[DFT-HSE06] monoclinic Sn₃CdO₄ [No. 11], neutral antisite Cd on the Sn sublattice (CdSn) (site 2 of 3), supercell size: 32 atoms, reference: pure elements (remark: doubtful: it includes the strain energy of another functional's geometry): formation energy = 1.76 eV
[TM] cubic Fe₄ThP₁₂ [No. 204], neutral Li interstitial (Liᵢ), supercell size: 34 atoms, reference: pure elements (remark: doubtful: it includes the strain energy of another functional's geometry): formation energy = 1.84 eV
[DFT-PBEsol] cubic RuV₂Ta [No. 216], neutral missing vanadium atom (Va_V) (next to 4 Ta and 4 V), supercell size: 32 atoms, reference: pure elements: formation energy = 1.99 eV
[revTPSS] monoclinic Al₄Mg₈Ca [No. 12], neutral Ca self-interstitial (Caᵢ), supercell size: 26 atoms, reference: pure elements (remark: doubtful: it includes the strain energy of another functional's geometry): formation energy = 1.93 eV
[DFT-HSE06] monoclinic Sn₂SrCs₂Se₄ [No. 12], neutral antisite Sn on the Se sublattice (SnSe) (7-fold site), supercell size: 27 atoms, reference: pure elements: formation energy = 3.58 eV
[DFT (LDA)] Mo4SSe3Te4 [P1], neutral Se-on-Mo antisite (next to 2 S, 2 Se and 2 Te), 24-atom cell, from the pure elements (remark: doubtful: it includes the strain energy of another functional's geometry): formation energy = 3.86 eV
[DFT-r2SCAN] Au5In3 [Cmcm], neutral In vacancy (9-fold site), 32-atom cell, Au-rich: formation energy = 0.79 eV
[PET-OMat-S (machine-learned potential)] tetragonal Sn₄Ni₃PdSr₂ [No. 115], neutral missing Sr atom (VSr), supercell size: 30 atoms, reference: pure elements: formation energy = 3.02 eV
[DFT-r2SCAN] Ir2RhAl3 [P4/mmm], neutral Rh vacancy, 24-atom cell, from the pure elements: formation energy = 2.23 eV
[r²SCAN+SOC] cubic VHf₃C₄ [No. 221], neutral missing Hf atom (Va_Hf), supercell size: 32 atoms, reference: pure elements (remark: doubtful: it includes the strain energy of another functional's geometry): formation energy = 7.44 eV
[DFT-HSE06] monoclinic MgSr₂Ba [No. 12], neutral C interstitial (Cᵢ), supercell size: 32 atoms, reference: pure elements (remark: doubtful: it includes the strain energy of another functional's geometry): formation energy = 1.74 eV
[SOGGA11] monoclinic PtNaCsAs₂ [No. 15], neutral missing As atom (VAs), supercell size: 30 atoms, reference: pure elements (remark: doubtful: it includes the strain energy of another functional's geometry): formation energy = 1.40 eV